Simulation summary

crystal	space group	case	theory	remark	result
an SnS-type monolayer of SnGeSe2 (Ge and Se above, Sn and Se below)	-	relaxed from a polar start	r2SCAN+rVV10	not checked against measurements	armchair-direction cell parameter 4.599 angstrom; lattice constant along the zigzag (ZZ) axis 3.956 angstrom; distance between the top and bottom atomic planes 2.78 angstrom; metal off-centring along the armchair axis 0.499 angstrom; 2D polarisation P_∥ parallel to the layer 410 pC/m; electrostatic potential jump across the slab, top minus bottom vacuum -0.392 V
the reaction Ti(CH3)2(NH3)Cp2* → Ti(CH3)(NH3)Cp2* + CH3* on N/Ti-terminated TiN(100)	-	-	optB88-vdW//rev-vdW-DF2	the same calculation in rev-vdW-DF2 missed its lab check	forward activation barrier from the adsorbed reactant 0.58 eV
amorphous InGaZnO_x (In/Ga/Zn molar ratio 2/3/1)	-	O atom (bonded to 2 In and 2 Ga at 1.89 to 2.52 Å), quenched structure 8, no defects	DFT-r2SCAN	such values missed their lab check; a learned potential made the glass	¹⁷O QCC (C_Q) 3.54 MHz; EFG tensor asymmetry 0.57
aqueous conversion of [Hf(C5H7O2)2(H2O)4]²⁺ (square antiprismatic, singlet, ligand bound by 4 carbonyl O) to [Hf(C5H7O2)2(H2O)3]²⁺ (capped trigonal prismatic, singlet, ligand bound by 4 carbonyl O)	-	balanced by liquid water; ligand, in any protonation state: acetylacetonate	PBE0-D3(BJ)/SMD//B3LYP-D4 with no outer waters	not checked against measurements	standard free energy change ΔG° at 25 °C -2.4 kJ/mol
clean Si(001)-(2×1) surface	-	band of the rock of BH2 bonded to C and Si (mixed with the antisymmetric Si-C stretch of C bonded to B and three Si; one mode per cell) at the reacting site after the step BH3(g) → BH2* + H* (at the two atoms of one dimer (bare Si and bare C)), simulation cell of 2.4 nm²	rev-vdW-DF2	the product may have lower forms	vibrational frequency in the harmonic approximation 870 cm-1
parallel bilayer of GaSe-type AlSe on GaSe in AbbA BccB stacking	-	site order bottom to top, uppercase = anion, coherently strained layers	r2SCAN+rVV10	not checked against measurements	highest valence-band energy minus the top-side vacuum energy, at 0.18 of the way from the Γ point to the K point -5.763 eV; share of the VBM partial charge density in layer 1 from the bottom 59 %; share of the VBM partial charge density in layer 2 from the bottom 41 %; M-valley conduction band edge E_c relative to the vacuum level on the upper side -3.847 eV; CBM weight on layer 1 from the bottom 14 %; CBM weight on layer 2 from the bottom 86 %
cassiterite (tin dioxide)	-	Cd dopant on a Sn site, charge -1, spin 1/2, about C2h symmetry, nucleus: O with 2 Sn at 2.04 Å and 1 Cd at 2.15 Å, with the most spin, mean of 2 alike	DFT-HSE06	-	N_p↑ − N_p↓ in the atom's PAW sphere 0.228 electrons
ZrC (zirconium carbide)	Fm-3m, cubic	Pd solute, chemical potentials bounded by the elemental phases or spontaneous vacancy formation, competing compounds not considered	DFT-r2SCAN	not checked against measurements	equilibrium interstitial diffusion activation energy Q in the Zr-rich limit, measured from its lowest-energy site 5.62 eV; equilibrium interstitial diffusion activation energy Q in the C-rich limit, measured from its lowest-energy site 4.48 eV
SiH4* → SiH3* + H* step on a NiSi(111) slab with Ni/Si termination and 1.9 Me-amd per nm² already adsorbed	-	1.54 nm² cell, Me-amd: N,N'-dimethylacetamidinate	harmonic transition-state theory on rev-vdW-DF2	this method missed its lab check on clean surfaces' barriers; the search may have missed a lower arrangement of the layer	log10 γ (reaction probability per gas-phase collision with the surface, no blocking by the layer, 300 °C) -3.4
amorphous Ga-Zn oxide (Ga:Zn = 1:2)	-	O atom (bonded to 1 Ga and 3 Zn; 2.97 Å from the defect) at an O vacancy holding one H (charge +1; as H on metal; the missing O was bonded to 1 Ga and 3 Zn; nearest metals Zn at 1.8 Å, Zn at 1.9 Å, Zn at 2.8 Å, Ga at 3.0 Å and Zn at 3.2 Å)	HSE06 on r2SCAN geometries	such values missed their lab check; a learned potential made the glass; includes a lasting rearrangement of the glass	¹⁷O QCC (C_Q) -3.84 MHz
zincblende gallium arsenide	-	complex formed by a Se dopant on an As site and an interstitial H atom, spin magnetic moments of 0 and 1 μB in charge states +2 and +1, respectively, metastable in charge state +1	DFT-r2SCAN	one charge is never the lowest (negative U); the pair isn't bound at some charges; such barriers missed their lab check, and real ones can be far lower	classical hole capture barrier at charge +1 from the configuration coordinate diagram 0.11 eV
additional tin atom in an amorphous Si-rich SiN:H matrix with 13 atomic percent hydrogen	-	mean over the most stable site of each cell	DD-PBE0 on r2SCAN geometries	not checked against measurements; the glass is a bond-switching model	(+2/0) level relative to the valence band maximum 1.33 eV